Compound, Case, Functional, Remark, Stable charge q between the valence and conduction band edges of a-InGaZnO₄ [e]
substitutional Sn on an Ga site with added F near the amorphous Al₂O₃/amorphous InGaZnO₄ interface, "a-InGaZnO₄ side of interface 1, d = 0.6 Å", r2SCAN, one site in one model; shallow levels aren't counted, 0.00
vacant O site near the boundary between non-crystalline SiO₂ and non-crystalline InGaZnO₄ (model 2), "site with 1 Ga, 1 In and 1 Zn neighbors in amorphous InGaZnO₄, 4.4 Å away from interface 2", r2SCAN, one site in one model; shallow levels aren't counted; the defect moves or rebonds away from this site; a lower structure may be missing, 2
interstitial H atom in the vicinity of the a-HfO₂/a-InGaZnO₄ interface, "5.8 Å into the amorphous InGaZnO4 from interface 1, bonded to 1 O at charge +1, bonded to 1 Ga + 1 In + 1 Zn at charge -1", HSE06, one site in one model; shallow levels aren't counted, 1